First-principles data

orthorhombic NbVMo4 (Cmmm, No. 65) by SevenNet-l3i5 (machine-learned potential) → G_Hill 43.22 GPa, isotropic Young's modulus in the Voigt–Reuss–Hill (VRH) scheme 122.0 GPa, Poisson's ratio (Hill) 0.412, longitudinal sound speed in the polycrystalline material 5.597 km/s, polycrystalline transverse sound velocity 2.168 km/s, ΘD (elastic) 291.2 K
tetragonal Au2SnCuIn2 (P-4m2, No. 115) by DFT-r2SCAN → formation energy -0.1 eV/atom